Computed values

With HSE06 on a learned potential's paths, we obtain for Cl migration by the vacancy mechanism in La3Si2O8Cl [C2/c] (charge: -1, path: the easiest) an activation barrier for hopping of 0.88 eV.
Calculations on a trigonal Cs₂HfF₆(01-11) slab [P-3m1] (outermost layer 2 F, subsurface F, from the bulk band edges) with hybrid DFT (HSE06) yield a CBM depth below vacuum of 0.62 eV.
With DFT (r2SCAN), we obtain for a self-localized hole in hexagonal BaGeSi₃O₉ [P-6c2] a trapping energy of 0.69 eV, a height of the level above the top of the valence band of 1.96 eV, a strain energy of the distorted lattice of 1.27 eV and a migration barrier of 0.08 eV.
Calculations on a Ba vacancy defect (Vac(Ba)) in K2NiF4-type Ba₂SnO₄ with r²SCAN with HSE06 band edges yield a spectral width of the emission at T = 300 K (e⁻ capture, initial q = -1) of 0.58 eV.